[r²SCAN+D3(BJ)] CdI2-type hafnium diselenide, ultrathin sheet, 4 layers: mean electron effective mass = 0.38 electron masses
[HISS] ordered InSe0.875S0.125 in P3m1, neutral point defect S_Se (site 5 of 7), 48-atom cell: calculated widest gap near the Fermi level = 1.497 eV, calculated gap between filled and empty levels = 1.497 eV
[hybrid DFT (HSE06)] Ba8AuN2 in P-1, point defect O_N, 1 in 6: density of states within about 0.4 eV of the Fermi level = 0.731 states/eV per atom
[r²SCAN+D3(BJ)-ATM] ScAlAs2S8 in P-4 (remark: doubtful: the cell and its end members may not have kept one structure): energy of mixing from ScAsS4 and AlAsS4 in the I-4 structure = 11.82 meV/atom
[PET-OMAD-S (machine-learned potential)] Zr5In3 in P63/mcm, neutral point defect Zr_i, 32-atom cell, Zr-rich: formation energy = 0.91 eV
[hybrid DFT (HSE06)] (11-20) V4AuAsN2 surface in P-6m2, 6.0 Å film (remark: doubtful: it includes the strain energy of another functional's geometry): surface energy = 1.67 J/m²
[DFT (PBEsol)] Li2RhGa in F-43m: density of states within about 0.4 eV of the Fermi level = 0.310 states/eV per atom
[SG4] indium germanate in Fd-3m: calculated widest gap near the Fermi level = 1.341 eV, calculated gap between filled and empty levels = 1.341 eV [experimental value: In2Ge2O7 (C2/m): band gap = 4.43 eV]
[rev-vdW-DF2] titanium triselenide in P21/m: volume = 21.3 Å³ per atom
[DFT (r2SCAN)] TaNbPd in P4/nmm, neutral point defect v_Ta, 24-atom cell: mean outward shift of the defect site's first shell of neighbours = -0.044 Å, largest shift of a host atom = 0.179 Å
[DFT (PBEsol)] Ir3RhSi4 in Pm: density of states within about 0.4 eV of the Fermi level = 0.350 states/eV per atom
[mTASK] ordered In0.5Al0.5S0.25Se0.75 in Pm: hole mass (harmonic mean over directions) = 0.553 m_e
[r²SCAN+SOC] (11-20) TlCdInBr6 surface in P312, 14.0 Å film: electron affinity = 4.17 eV
[hybrid DFT (HSE06)] (11-20) silver aluminum selenide surface in P3m1, 3.7 Å film: surface energy = -0.04 J/m²
[hybrid DFT (HSE06)] Sc3Pd2 in R-3, neutral point defect v_Sc (5-fold site), 30-atom cell, Sc-rich (remark: doubtful: it includes the strain energy of another functional's geometry): formation energy = 2.33 eV
[BEEF-vdW] AcTlI, neutral point defect Tl_I in a sheet, 24-atom cell: ionization potential = 3.94 eV
[HISS] TaSn3S4Se4 in Pm, ultrathin sheet, 1 layer: calculated band gap = 0.00 eV
[DFT (r2SCAN)] Heusler Co2MnGa, point defect Nb_Ga, 1 in 8: density of states within about 0.4 eV of the Fermi level = 0.711 states/eV per atom, spin polarisation near the Fermi level = 3.94 %, net spin moment of the cell = 37.05 μB, largest spin moment on one atom = 3.206 μB
[SevenNet-0 (machine-learned potential)] RuTlF6 in R-3m (remark: without LO-TO splitting): highest zone-center phonon frequency = 578 cm⁻¹
[DFT (r2SCAN)] KTlI2 in C2/m: elastic Debye temperature = 109.8 K
[rev-vdW-DF2] Pt3TeSe2S3 in Cm: calculated band gap = 0.00 eV
[DFT (LDA)] Zr2N2O in I4/mmm, neutral N vacancy, 25-atom cell: calculated widest gap near the Fermi level = 1.189 eV, calculated gap between filled and empty levels = 0.000 eV
[DFT (PBEsol)] GaB3N4 in P-43m: formation energy = -0.86 eV per atom
[optB88-vdW] NbMoW5 in Cm: calculated band gap = 0.00 eV
[v2-sregTM] SrAuSn2 in Cmcm: calculated band gap = 0.00 eV
[DFT (PBEsol)] In3GaAs2Sb2 in Fmm2 (remark: doubtful): density = 5.622 g/cm³
[DFT (LDA)] ordered HfNbSe1.5S0.5Te2 in P1 (remark: doubtful: it includes the strain energy of another functional's geometry): energy of mixing from HfNbSe2Te2 and HfNbS2Te2 in the Cm structure = 4.324 meV/atom
[DFT (r2SCAN)] Mg5Sc3 in Cmmm, Nb substituting for Sc (14-fold site), 1 in 12: substitution energy = 1.29 eV
[hybrid DFT (HSE06)] Au6Cu5 in Immm, point defect Zn_Au (next to 5 Au and 6 Cu), 1 in 18: substitution energy = -0.21 eV
[hybrid DFT (HSE06)] ordered Ta0.25Nb0.75Mo in P2/m: calculated band gap = 0.00 eV
[hybrid DFT (HSE06)] B-type yttrium oxide, point defect Si_O (site 3 of 5), 1 in 27: calculated widest gap near the Fermi level = 2.105 eV, calculated gap between filled and empty levels = 1.398 eV, net spin moment of the cell = 2 μB, largest spin moment on one atom = 0.798 μB [experimental value: undoped Y2O3 (Ia-3): band gap = 5.6 eV (approximate)]
[PET-MAD-S 1.6 (machine-learned potential)] W2Se3Te in P-6m2, neutral W-on-Te antisite, 48-atom cell, from the pure elements (remark: doubtful: it includes the strain energy of another functional's geometry): formation energy = 3.75 eV